{"formula": "InGaZnO4 quenched into the amorphous state at 270 K ps⁻¹", "case": "O atom (bonded to 2 In and 2 Ga; 2.81 Å from the defect) at interstitial H (charge +1; as a hydroxyl; nearest metals Zn at 2.5 Å, In at 2.8 Å, In at 2.8 Å, Ga at 3.0 Å and In at 3.1 Å)", "xc": "DFT (r2SCAN)", "remark": "not checked against measurements; a learned potential made the glass; without the cell's charged background, about 0.2 eV higher per unit of positive charge; with the core hole its sign may differ", "initial-state O 1s binding-energy shift (relative to its element's mean in the defect-free film) [eV]": 0.56, "initial-state O 1s binding-energy shift (relative to the same atom without the defect) [eV]": 0.11}